| formula | space group | system | theory | remark | result |
|---|---|---|---|---|---|
| hexagonal titanium diboride (TiB₂) | P6/mmm, hexagonal | Os at the B position, chemical potentials bounded by the elemental phases or spontaneous vacancy formation, competing compounds not considered | RPBE on r2SCAN geometries | not checked against measurements; may not be converged with the cell's size | Os impurity formation energy in the Ti-rich limit, referenced to bulk Os 6.33 eV; Os impurity formation energy in the B-rich limit, referenced to bulk Os 7.88 eV |
| zinc-blende CdTe | F-43m | P on Te's site next to P on Te's site, charge +1, C2v symmetry, atom: one of the defect's two P, with 1 P and 3 Cd as neighbours | DFT (r2SCAN) | - | on-site force constant along the stiffest axis (all other atoms fixed) 13.6 eV/Å²; intermediate principal value of the onsite force-constant tensor Φii (all other atoms clamped) 8.17 eV/Å²; smallest eigenvalue of the on-site force-constant matrix with all other atoms held fixed 4.11 eV/Å² |
| Al(CH₂CHCH₂)I/NiAl(100) (Al-terminated) | - | - | RPBE//rev-vdW-DF2 | the same calculation in rev-vdW-DF2 missed its lab check | reaction energy to form it from solid aluminum and gaseous CH₄, HI and H₂ 1.19 eV |
| anatase TiO₂:La,V (1 La and 1 V at Ti sites, 16-formula-unit cell) | - | most stable arrangement identified, P1 cell fully relaxed at 0 GPa, ideal anatase axis convention with a ≤ b | DFT (PBEsol) | the same calculation in PBEsol on the r2SCAN+rVV10 structure missed its lab check | a-axis high-frequency permittivity ε∞ 6.58; relative permittivity at optical frequencies for E ∥ b 6.37; ε∞ (E ∥ c) 6.09 |
| single Y atom on freestanding monolayer 1H-MoTe₂ with an O_Te substitutional defect in the upper face | - | - | HSE06+rVV10 on r2SCAN+rVV10 geometries | the same calculation in r2SCAN+rVV10 missed its lab check | ΔETS for atom permeation, referenced to the gas-phase atom -1.81 eV; transition-state energy for passing through the sheet, relative to an adatom on the pristine sheet 0.20 eV |
| diamond cubic silicon | - | pair made of substitutional Pt and substitutional Sb, total magnetic moment 1 μB for q = 0 and 0 μB for q = -1 | HISS | the spin is unsure; the carrier changes its orbital on the way; from an extrapolated curve; such barriers missed their lab check, and real ones can be far lower | classical thermal barrier for electron capture from the 1D configuration-coordinate model, starting charge state 0 0.01 eV; height of the crossing point above the initial-state minimum in the configuration coordinate diagram, hole capture at q = -1 1.50 eV |
| zinc-blende GaP | F-43m | Zr on Ga's site, net spin 1 μB at charge 0 and 2 μB at charge -1 | hybrid DFT (HSE06) | - | mass-weighted lattice relaxation ΔQ between the 0 and -1 charge states 1.02 amu^½ Å; maximum atomic displacement between charge states 0 and -1 0.03 Å |
| 4-atom Ni cluster on the bare RuO₂(110) surface | - | minimum-energy configuration found, non-reacted with the surface | r2SCAN+rVV10 | this method missed its lab check; the slab's magnetism may be an artefact | −E_form per atom of the adsorbed cluster, relative to isolated adatoms (positive = stable) 0.59 eV; energy per atom relative to the bulk metal 0.89 eV; binding energy per atom relative to free atoms (positive = bound) 3.96 eV |